Calculated properties

Se (No. 55) by PBE+D3(BJ) (remark: doubtful) → mean Fermi velocity ⟨vF⟩ 11.68 10⁵ m/s